Relaxed structures from a DFT study of these cases:
- an As vacancy with added 2 F near the interface of Al2O3 on Ga-terminated GaAs(001)
- an As vacancy near the interface of Al2O3 on Ga-terminated GaAs(001)

They can include metastable forms and reference structures, such as a clean host or a free molecule. Learned potentials proposed many of the starting structures, and made any amorphous part.

A periodic cell (Al56As47F2Ga56H2O95, charge +1), relaxed in r2SCAN:
258
Lattice="11.3358 0 0 0 11.3358 0 -0.0466 0.1965 31.2178" pbc="T T T"
Ga 8.666 8.702 0.168
Ga 2.583 8.817 0.242
Ga 8.166 2.745 0.252
O 1.744 4.107 0.276
Ga 5.795 5.499 0.307
Ga 0.133 11.252 0.309
Ga 5.279 0.473 0.5
Ga 2.871 2.91 0.993
As 9.815 4.294 1.376
As 1.262 7.153 1.473
As 7.061 7.266 1.472
As 4.108 10.059 1.705
As 9.899 10.062 1.739
As 1.337 1.337 1.905
As 6.975 1.467 1.875
As 4.379 4.452 1.952
Ga 8.46 5.746 2.894
Ga 11.223 2.973 2.969
Ga 2.699 5.849 3.019
Ga 11.301 8.539 3.038
Ga 5.614 8.607 2.984
Ga 8.456 0.049 3.184
Ga 5.712 2.975 3.316
Ga 2.787 11.353 3.281
As 1.333 4.354 4.428
As 9.852 7.129 4.426
As 4.168 7.234 4.445
As 9.853 1.569 4.489
As 7.002 9.962 4.512
As 4.208 1.517 4.592
As 7.143 4.443 4.554
As 1.327 9.93 4.568
Ga 5.63 0.084 5.95
Ga 11.263 0.107 5.88
Ga 2.743 2.956 5.903
Ga 8.484 2.961 5.945
Ga 5.597 5.813 5.861
Ga 11.275 5.756 5.87
Ga 8.449 8.543 5.876
Ga 2.793 8.585 5.947
As 1.34 1.512 7.319
As 7.046 1.533 7.331
As 4.193 4.38 7.287
As 9.893 4.359 7.349
As 1.359 7.162 7.322
As 7.015 7.179 7.327
As 9.857 10.004 7.286
As 4.194 10.019 7.355
Ga 2.76 0.101 8.734
Ga 8.471 0.097 8.703
Ga 11.281 2.927 8.744
Ga 5.598 2.956 8.704
Ga 2.789 5.77 8.723
Ga 8.438 5.756 8.723
Ga 5.617 8.605 8.739
Ga 11.285 8.606 8.711
As 4.175 1.543 10.119
As 1.373 4.351 10.125
As 9.866 7.177 10.122
As 7.059 10.03 10.118
As 9.863 1.5 10.162
As 7.02 4.348 10.157
As 4.186 7.203 10.156
As 1.35 10.015 10.174
Ga 5.622 0.119 11.465
Ga 2.754 2.944 11.539
Ga 5.611 5.794 11.548
Ga 11.299 5.767 11.519
Ga 8.467 8.605 11.513
Ga 11.288 0.116 11.593
Ga 8.429 2.908 11.559
Ga 2.76 8.589 11.597
As 9.901 4.321 12.92
As 4.149 4.391 12.92
As 4.238 10.081 12.915
As 1.371 1.548 13.012
As 6.953 1.504 12.973
As 1.333 7.142 13.013
As 7.057 7.23 12.954
As 9.885 9.964 12.985
Ga 5.533 3.001 14.317
Ga 8.506 5.77 14.258
Ga 5.571 8.616 14.316
Ga 8.35 11.323 14.266
Ga 2.858 0.135 14.35
Ga 11.241 2.934 14.431
Ga 2.806 5.766 14.429
Ga 0.021 8.639 14.449
F 7.009 10.036 14.997
As 7.01 4.432 15.57
As 9.777 1.38 15.784
As 4.026 1.747 15.844
As 9.922 7.089 15.785
As 4.096 7.308 15.834
As 1.592 10.005 15.762
As 1.359 4.313 15.938
Ga 8.273 2.919 16.901
Ga 0.172 0.139 16.994
Ga 5.607 5.82 16.992
Ga 0.252 6.005 17.345
Ga 5.547 0.901 17.404
Ga 8.456 7.748 17.531
Ga 2.273 2.733 17.657
O 6.755 7.094 17.748
Ga 2.73 8.688 17.654
O 7.031 1.839 17.913
O 1.039 7.682 17.911
H 4.908 4.888 18.004
O 1.225 1.217 18.189
F 7.525 9.307 18.261
O 11.192 10.314 18.426
O 8.77 3.68 18.467
O 4.497 8.612 18.56
O 4.748 0.124 18.809
O -0.027 5.104 18.92
Al 11.22 8.62 18.903
O 2.853 3.807 19.029
O 9.651 7.701 18.989
Al 6.224 8.261 19.127
O 2.361 9.997 19.199
Al 7.556 2.504 19.58
Al 1.086 11.271 19.587
Al 9.991 4.035 19.751
Al 4.036 9.799 19.858
O 6.343 3.752 20.043
Al 1.352 4.77 20.21
O 7.164 7.086 20.244
Al 5.255 0.809 20.337
Al 4.258 3.94 20.261
O 1.954 6.603 20.34
O 6.978 0.829 20.373
O 0.294 3.209 20.39
O 6.06 9.552 20.426
O 9.083 2.505 20.506
O 4.878 5.692 20.529
Al 6.735 5.396 20.711
Al 8.864 7.428 20.651
O 0.109 8.655 20.665
O 10.839 11.293 20.724
O 8.985 5.286 20.778
O 4.353 2.222 20.917
O 1.825 0.893 21.007
O 8.734 9.257 21.049
Al 3.543 6.737 21.076
O 3.912 8.456 21.134
Al 7.418 10.503 21.209
O 2.834 4.484 21.347
O 4.225 11.015 21.283
Al 9.737 1.176 21.356
Al 0.644 7.119 21.468
O 0.222 5.372 21.62
Al 10.353 9.791 21.593
Al 0.888 2.237 21.687
Al 3.304 1.174 21.954
O 8.636 0.183 22.227
O 9.888 7.224 22.17
Al 5.038 9.311 22.288
Al 9.929 5.35 22.412
O 6.737 5.269 22.505
O 10.78 1.831 22.644
O 6.508 10.349 22.848
O 2.155 2.639 22.902
O 3.547 6.566 22.923
O 6.046 7.893 23.04
Al 2.941 4.428 23.088
O 1.077 7.671 23.089
O 6.681 2.114 23.238
O 9.019 3.88 23.24
Al 5.371 6.203 23.338
O 10.759 9.689 23.33
Al 7.222 3.822 23.438
O 3.996 0.816 23.545
O 4.608 4.362 23.618
O 3.738 9.39 23.637
Al 7.68 0.328 23.756
Al 10.659 7.628 23.863
Al 2.659 7.912 23.867
Al 9.829 2.486 23.988
O 10.634 5.822 24.054
Al 7.162 8.845 24.117
O 1.498 0.643 24.348
Al 5.365 1.622 24.286
Al 0.382 10.63 24.499
Al 3.09 10.865 24.534
O 1.992 4.416 24.595
O 8.259 10.186 24.594
Al 1.509 2.517 24.669
O 8.759 7.804 24.727
O 8.761 1.404 24.82
O 11.136 3.072 24.983
O 6.83 4.213 25.112
O 5.293 6.28 25.088
O 1.772 9.643 25.051
O 6.435 0.493 25.217
Al 5.017 4.443 25.408
Al 10.88 4.799 25.421
O 4.707 2.638 25.538
O 2.33 7.155 25.526
Al 9.475 9.376 25.549
O 11.014 8.165 25.609
O 6.117 8.949 25.637
O 10.61 10.765 25.851
O 3.994 11.372 26.01
Al 2.242 5.433 26.057
O 9.391 5.12 26.343
Al 1.329 8.435 26.284
Al 7.803 1.15 26.415
O 2.039 2.295 26.413
Al 5.853 7.327 26.355
Al 5.664 10.514 26.4
Al 8.958 7.084 26.526
Al 3.725 1.729 26.631
Al 7.605 4.559 26.681
O 3.763 4.837 26.651
O 0.622 5.219 26.773
O 7.334 6.487 26.827
O 7.937 2.782 27.032
O 8.861 8.899 27.133
O 4.609 7.217 27.591
Al 10.549 11.085 27.576
O 6.691 11.494 27.623
O 9.084 0.686 27.807
Al 0.872 2.289 27.811
O 6.06 4.508 27.781
O 2.102 9.002 27.791
O 4.861 9.814 27.887
O 0.713 0.544 28.046
O 10.685 3.15 28.011
O 9.947 6.904 28.016
Al 10.404 5.161 28.118
O 4.365 1.681 28.249
Al 4.514 5.518 28.258
Al 9.021 2.648 28.431
Al 3.765 8.52 28.419
O 11.017 9.686 28.52
O 8.647 4.498 28.774
Al 9.662 8.539 28.781
Al 4.84 11.306 28.788
Al 1.435 10.345 28.931
O 3.04 5.365 29.119
O 1.864 2.827 29.161
Al 7.699 11.454 29.226
Al 6.962 4.846 29.275
O 3.037 11.281 29.314
Al 3.148 1.71 29.558
O 0.108 5.341 29.599
O 5.695 6.024 29.715
O 8.434 9.845 29.727
Al 1.72 4.573 29.813
O 8.29 1.842 29.881
O 3.54 8.452 30.101
O 6.02 11.447 30.1
H 10.773 0.952 30.395
O 9.789 7.725 30.486
O 1.18 10.135 30.715
O 6.898 4.215 30.917
O 3.951 1.972 31.08
Ga 10.861 6.26 31.143

A periodic cell (Al56As47F2Ga56H2O95, net moment 1 μB), relaxed in r2SCAN:
258
Lattice="11.3358 0 0 0 11.3358 0 -0.0466 0.1965 31.2178" pbc="T T T"
Ga 8.656 8.706 0.167
Ga 2.575 8.822 0.24
Ga 8.16 2.744 0.254
O 1.761 4.126 0.254
Ga 5.786 5.501 0.315
Ga 0.123 11.259 0.31
Ga 5.271 0.475 0.489
Ga 2.867 2.919 0.985
As 9.804 4.3 1.381
As 1.251 7.162 1.474
As 7.048 7.274 1.473
As 4.094 10.07 1.702
As 9.885 10.072 1.739
As 1.327 1.352 1.9
As 6.961 1.472 1.874
As 4.368 4.458 1.96
Ga 8.449 5.756 2.906
Ga 11.213 2.982 2.983
Ga 2.687 5.861 3.034
Ga 5.599 8.618 2.992
Ga 11.29 8.55 3.047
Ga 8.441 0.06 3.196
Ga 2.774 0.032 3.285
Ga 5.701 2.982 3.328
As 1.317 4.369 4.439
As 9.839 7.144 4.433
As 9.838 1.585 4.5
As 4.152 7.251 4.457
As 6.981 9.976 4.518
As 4.191 1.529 4.6
As 7.129 4.457 4.563
As 1.312 9.948 4.575
Ga 11.249 0.125 5.902
Ga 2.728 2.972 5.922
Ga 5.585 5.832 5.882
Ga 11.26 5.773 5.892
Ga 8.433 8.561 5.888
Ga 5.606 0.096 5.971
Ga 8.472 2.981 5.968
Ga 2.775 8.605 5.969
As 1.324 1.534 7.338
As 7.031 1.544 7.338
As 4.178 4.398 7.298
As 1.336 7.187 7.341
As 7 7.208 7.342
As 9.832 10.025 7.295
As 9.875 4.385 7.373
As 4.164 10.043 7.381
Ga 8.449 0.115 8.731
Ga 5.585 2.967 8.719
Ga 2.778 5.798 8.742
Ga 11.256 8.637 8.741
Ga 2.728 0.124 8.784
Ga 11.264 2.946 8.775
Ga 8.424 5.796 8.759
Ga 5.604 8.638 8.77
As 4.173 1.56 10.146
As 1.361 4.379 10.136
As 9.842 1.513 10.185
As 7.003 4.367 10.154
As 4.173 7.233 10.168
As 9.834 7.234 10.166
As 1.294 10.047 10.216
As 7.037 10.067 10.156
Ga 5.607 0.145 11.544
Ga 11.294 5.814 11.532
Ga 8.411 2.939 11.567
Ga 2.741 2.961 11.555
Ga 5.61 5.824 11.559
Ga 2.76 8.639 11.615
Ga 8.415 8.647 11.597
Ga 11.218 0.128 11.68
As 9.905 4.345 12.906
As 4.13 4.427 12.917
As 1.362 1.571 13.026
As 6.942 1.59 13.023
As 1.337 7.188 13.008
As 6.991 7.256 12.99
As 4.233 10.081 12.961
As 9.768 10.028 13.134
Ga 8.505 5.804 14.218
Ga 2.875 0.181 14.374
Ga 11.293 3.021 14.436
Ga 5.48 3.072 14.375
Ga 2.768 5.758 14.437
Ga 8.381 0.259 14.479
Ga 0 8.644 14.465
Ga 5.582 8.685 14.495
As 7.009 4.527 15.594
As 9.989 7.023 15.751
As 4.032 7.28 15.819
As 1.586 10.021 15.754
As 9.902 1.561 15.853
As 4.076 1.731 15.904
F 6.957 11.216 15.851
As 1.402 4.311 15.959
Ga 8.287 3.013 16.912
Ga 0.208 0.164 17.019
Ga 5.783 6.113 16.98
Ga 5.817 0.72 17.178
Ga 0.274 5.982 17.343
Ga 8.648 8.088 17.37
F 8.655 9.879 17.378
Ga 2.401 2.707 17.613
O 6.891 7.616 17.615
Ga 2.724 8.626 17.614
O 7.07 1.894 17.889
O 1.046 7.66 17.933
O 1.314 1.219 18.205
H 5.38 5.437 18.308
O 8.777 3.738 18.499
O 11.303 10.326 18.46
O 4.454 8.424 18.579
O 4.893 11.359 18.628
O 0.008 5.097 18.944
Al 11.247 8.63 18.906
O 2.947 3.842 18.975
O 9.67 7.747 18.963
Al 6.141 8.08 19.167
O 2.46 9.989 19.186
Al 7.6 2.509 19.545
Al 1.179 11.251 19.566
Al 4.162 9.779 19.743
Al 10.032 4.022 19.754
Al 5.322 0.797 20.131
O 6.362 3.721 20.064
O 6.243 9.56 20.121
Al 1.391 4.742 20.206
O 7.177 6.994 20.196
O 7.032 0.831 20.321
Al 4.286 3.919 20.253
O 0.345 3.178 20.4
O 2.005 6.589 20.372
O 9.13 2.49 20.487
O 4.906 5.659 20.629
Al 8.885 7.411 20.592
Al 6.782 5.332 20.736
O 0.153 8.636 20.671
O 10.888 11.277 20.744
O 4.385 2.163 20.8
O 9.002 5.26 20.791
O 1.882 0.843 21.03
O 8.764 9.232 21.035
Al 3.594 6.768 21.073
O 4.083 8.46 21.097
Al 7.45 10.489 21.115
O 4.364 10.981 21.166
Al 9.77 1.157 21.339
O 2.841 4.402 21.335
Al 0.667 7.095 21.464
O 0.247 5.351 21.628
Al 10.382 9.77 21.577
Al 0.935 2.195 21.697
Al 3.422 1.073 21.843
O 9.896 7.208 22.149
O 8.643 0.172 22.194
Al 9.944 5.338 22.404
Al 5.021 9.307 22.358
O 6.768 5.25 22.533
O 10.803 1.804 22.647
O 6.515 10.314 22.759
O 2.139 2.639 22.945
O 3.549 6.602 22.911
O 6.046 7.876 23.04
Al 2.907 4.37 23.077
O 1.073 7.656 23.095
O 6.676 2.1 23.225
O 9.033 3.857 23.245
Al 5.358 6.175 23.308
O 10.752 9.666 23.331
Al 7.242 3.798 23.448
O 4.005 0.764 23.481
O 4.583 4.367 23.593
O 3.706 9.389 23.63
Al 7.678 0.309 23.708
Al 10.657 7.62 23.843
Al 2.644 7.89 23.88
Al 9.839 2.458 23.977
O 10.625 5.816 24.054
Al 7.182 8.803 24.101
Al 5.352 1.592 24.254
O 1.49 0.631 24.369
Al 0.368 10.618 24.494
Al 3.058 10.87 24.521
O 1.974 4.425 24.602
O 8.249 10.167 24.558
Al 1.494 2.513 24.675
O 8.745 7.788 24.717
O 8.752 1.382 24.798
O 11.123 3.055 24.999
O 1.757 9.629 25.05
O 6.813 4.188 25.114
O 5.284 6.265 25.067
O 6.424 0.465 25.181
Al 5 4.431 25.375
Al 10.872 4.788 25.415
O 4.676 2.62 25.489
O 2.321 7.148 25.542
Al 9.464 9.365 25.531
O 10.996 8.151 25.604
O 6.111 8.936 25.614
O 10.593 10.756 25.842
O 3.984 11.373 25.981
Al 2.233 5.423 26.069
O 9.38 5.112 26.338
Al 5.842 7.313 26.332
Al 1.309 8.426 26.285
Al 7.795 1.137 26.388
O 2.029 2.293 26.416
Al 5.655 10.503 26.376
Al 8.948 7.072 26.516
Al 3.714 1.727 26.613
O 3.765 4.819 26.637
Al 7.59 4.547 26.681
O 0.607 5.21 26.778
O 7.322 6.477 26.814
O 7.927 2.767 27.017
O 8.847 8.892 27.117
O 4.606 7.212 27.577
Al 10.534 11.076 27.567
O 6.68 11.486 27.597
O 9.07 0.676 27.797
Al 0.858 2.285 27.808
O 6.05 4.496 27.785
O 2.088 8.997 27.788
O 4.842 9.812 27.863
O 0.696 0.539 28.038
O 10.67 3.142 28.012
O 9.928 6.898 28.012
Al 10.388 5.155 28.113
O 4.357 1.679 28.229
Al 4.504 5.512 28.244
Al 9.004 2.639 28.422
Al 3.753 8.513 28.407
O 11.004 9.677 28.51
O 8.626 4.49 28.76
Al 9.643 8.535 28.774
Al 4.824 11.301 28.77
Al 1.423 10.343 28.927
O 2.997 5.393 29.059
O 1.857 2.83 29.151
Al 7.686 11.45 29.21
Al 6.945 4.839 29.277
O 3.024 11.286 29.296
Al 3.143 1.715 29.545
O 0.086 5.337 29.597
O 5.664 6.006 29.715
O 8.419 9.842 29.714
Al 1.707 4.583 29.792
O 8.273 1.839 29.872
O 3.532 8.466 30.09
O 6.006 11.445 30.081
H 10.764 0.953 30.388
O 9.775 7.727 30.48
O 1.17 10.141 30.709
O 6.895 4.22 30.92
O 3.947 1.98 31.064
Ga 10.85 6.262 31.146

A periodic cell (Al56As47F2Ga56H2O95, charge -1), relaxed in r2SCAN:
258
Lattice="11.3358 0 0 0 11.3358 0 -0.0466 0.1965 31.2178" pbc="T T T"
Ga 8.661 8.707 0.152
Ga 2.588 8.826 0.228
Ga 8.167 2.752 0.254
O 1.72 4.08 0.255
Ga 5.798 5.502 0.311
Ga 0.135 11.254 0.308
Ga 5.273 0.476 0.485
Ga 2.859 2.903 0.984
As 9.816 4.299 1.373
As 1.264 7.158 1.463
As 7.063 7.266 1.475
As 4.108 10.06 1.702
As 9.892 10.062 1.731
As 1.334 1.331 1.911
As 6.967 1.466 1.867
As 4.369 4.444 1.943
Ga 8.456 5.74 2.909
Ga 11.214 2.964 2.98
Ga 2.688 5.84 3.025
Ga 11.291 8.532 3.041
Ga 5.607 8.598 2.994
Ga 8.443 0.045 3.188
Ga 5.695 2.964 3.322
Ga 2.78 11.342 3.292
As 1.322 4.344 4.435
As 9.844 7.124 4.434
As 4.156 7.219 4.449
As 9.841 1.558 4.495
As 6.993 9.954 4.515
As 4.198 1.503 4.603
As 7.128 4.43 4.558
As 1.315 9.916 4.574
Ga 11.248 0.09 5.904
Ga 2.726 2.938 5.927
Ga 11.258 5.74 5.891
Ga 5.576 5.791 5.885
Ga 8.438 8.54 5.9
Ga 5.609 0.056 5.973
Ga 8.466 2.943 5.964
Ga 2.772 8.559 5.965
As 1.325 1.491 7.337
As 7.035 1.497 7.337
As 4.173 4.353 7.312
As 1.34 7.138 7.34
As 6.986 7.179 7.329
As 9.85 9.989 7.315
As 9.87 4.345 7.362
As 4.165 9.989 7.371
Ga 8.453 0.077 8.75
Ga 5.577 2.896 8.726
Ga 8.406 5.761 8.734
Ga 2.726 0.058 8.777
Ga 11.26 2.906 8.771
Ga 2.76 5.744 8.765
Ga 5.58 8.577 8.786
Ga 11.277 8.584 8.762
As 4.17 1.464 10.146
As 6.983 4.335 10.119
As 9.829 7.17 10.143
As 7.031 10.001 10.145
As 9.848 1.489 10.192
As 1.345 4.318 10.154
As 4.144 7.174 10.201
As 1.337 9.977 10.242
Ga 2.727 2.856 11.546
Ga 8.416 2.965 11.547
Ga 11.26 5.757 11.549
Ga 5.552 5.71 11.567
Ga 8.404 8.566 11.576
Ga 5.617 11.393 11.564
Ga 2.775 8.573 11.723
Ga 11.236 11.403 11.659
As 6.938 1.601 12.926
As 4.077 4.295 12.936
As 7.001 7.11 12.927
As 1.37 1.474 13.033
As 9.892 4.315 12.965
As 1.253 7.13 13.054
As 4.315 9.989 13.08
As 9.77 9.973 13.064
Ga 8.434 0.296 14.297
Ga 8.518 5.79 14.336
Ga 2.898 0.127 14.436
Ga 5.446 2.932 14.408
Ga 2.541 5.509 14.416
Ga -0.021 2.953 14.45
Ga 5.664 8.443 14.512
Ga 11.219 8.586 14.537
F 6.992 11.26 15.533
As 6.989 4.39 15.602
As 4.051 6.923 15.61
As 9.904 1.46 15.809
As 1.604 9.911 15.75
As 9.552 7.366 15.935
As 4.131 1.582 16.011
As 1.087 4.398 16.035
Ga 7.179 8.456 16.48
Ga 8.217 2.821 16.904
Ga 0.22 11.417 16.998
Ga 5.582 5.748 17.06
Ga 5.882 0.306 17.253
Ga 2.87 8.203 17.255
Ga 2.25 2.766 17.537
F 6.978 10.004 17.643
Ga 10.974 6.501 17.782
O 6.5 7.26 17.776
O 6.987 1.71 17.908
O 1.167 7.702 17.907
H 4.908 4.822 18.133
O 1.222 1.267 18.161
O 8.626 3.644 18.479
O 11.103 10.438 18.493
O 4.182 8.401 18.588
O 4.69 11.132 18.642
O 11.174 5.023 18.884
O 2.739 3.784 19.073
O 10.271 7.672 19.123
Al 0.447 8.877 19.075
O 2.028 10.007 19.384
Al 7.468 2.421 19.533
Al 5.964 7.755 19.465
Al 0.992 11.458 19.602
Al 9.916 3.892 19.716
Al 3.713 9.657 19.761
Al 1.255 4.747 20.033
Al 5.214 0.561 20.086
Al 4.347 3.751 20.071
O 6.28 3.78 20.063
O 7.555 6.993 20.138
O 6.914 0.678 20.32
O 0.243 3.152 20.347
O 5.226 6.299 20.312
O 1.935 6.5 20.321
O 9.014 2.365 20.423
Al 9.13 7.629 20.471
O 6.121 9.29 20.485
O 4.376 2.042 20.648
Al 7.032 5.379 20.711
O 10.879 11.375 20.812
O 8.988 4.986 20.862
O 0.317 8.767 20.878
O 1.831 0.976 21.019
Al 3.595 6.619 20.994
O 8.873 9.338 20.988
O 3.763 8.413 21.147
Al 7.425 10.428 21.179
O 4.2 10.89 21.177
O 3.425 4.674 21.283
Al 9.712 1.183 21.402
Al 0.651 7.081 21.485
Al 10.471 9.85 21.629
Al 0.88 2.289 21.705
O 0.332 5.264 21.654
Al 3.387 1.086 21.795
O 10.01 7.166 22.054
O 8.603 0.186 22.236
Al 5.022 9.271 22.166
Al 9.982 5.286 22.374
O 6.76 5.271 22.487
O 10.762 1.887 22.664
O 2.16 2.845 22.813
O 6.499 10.322 22.823
O 3.587 6.525 22.922
Al 3.066 4.521 23.026
O 6.036 7.889 23.032
O 1.103 7.62 23.13
O 6.697 2.137 23.229
O 9.023 3.888 23.313
Al 5.421 6.205 23.334
O 4.007 0.864 23.439
O 10.752 9.715 23.392
Al 7.23 3.843 23.454
O 3.737 9.41 23.598
Al 7.66 0.358 23.739
O 4.694 4.351 23.664
Al 10.69 7.626 23.842
Al 2.716 7.895 23.798
Al 9.842 2.512 24.036
O 10.631 5.829 24.03
Al 7.124 8.899 24.07
Al 5.35 1.672 24.244
O 1.52 0.736 24.257
Al 0.403 10.724 24.492
Al 3.1 10.902 24.457
Al 1.567 2.632 24.603
O 2.085 4.49 24.567
O 8.232 10.219 24.593
O 8.803 7.837 24.675
O 8.765 1.417 24.836
O 11.183 3.12 24.981
O 6.861 4.237 25.134
O 5.32 6.299 25.094
O 1.774 9.754 25.065
O 6.418 0.531 25.19
Al 5.05 4.466 25.439
Al 10.907 4.84 25.407
O 4.721 2.657 25.54
O 2.396 7.223 25.508
Al 9.507 9.417 25.473
O 11.042 8.171 25.603
O 6.114 8.977 25.619
O 10.619 10.818 25.834
O 3.995 11.409 25.941
Al 2.286 5.496 26.026
Al 1.362 8.488 26.234
O 9.428 5.148 26.347
Al 5.879 7.357 26.345
Al 7.796 1.18 26.401
O 2.051 2.33 26.37
Al 5.656 10.55 26.356
Al 9.001 7.14 26.488
Al 3.721 1.743 26.6
Al 7.642 4.599 26.685
O 3.782 4.878 26.674
O 0.663 5.267 26.748
O 7.377 6.535 26.807
O 7.948 2.809 27.037
O 8.906 8.948 27.086
O 6.688 0.185 27.6
O 4.641 7.252 27.597
Al 10.546 11.107 27.559
O 9.083 0.706 27.809
Al 0.883 2.319 27.761
O 6.086 4.555 27.778
O 2.102 9.028 27.776
O 4.846 9.857 27.845
O 0.715 0.576 28.02
O 10.697 3.179 27.991
O 9.959 6.94 28.002
Al 10.42 5.198 28.097
O 4.364 1.698 28.22
Al 4.536 5.556 28.268
Al 9.037 2.671 28.427
Al 3.766 8.556 28.394
O 11.02 9.726 28.526
O 8.665 4.529 28.77
Al 9.669 8.571 28.756
Al 4.847 11.334 28.763
Al 1.436 10.371 28.914
O 1.876 2.855 29.117
O 3.087 5.38 29.168
Al 7.707 11.474 29.203
Al 6.983 4.875 29.277
O 3.038 11.305 29.291
Al 3.148 1.733 29.531
O 0.128 5.371 29.578
O 5.725 6.058 29.722
O 8.428 9.855 29.705
Al 1.734 4.587 29.799
O 8.299 1.863 29.876
O 3.55 8.486 30.077
O 6.023 11.466 30.079
H 10.779 0.957 30.391
O 9.79 7.741 30.468
O 1.191 10.151 30.703
O 6.898 4.219 30.907
O 3.945 1.977 31.059
Ga 10.864 6.274 31.129
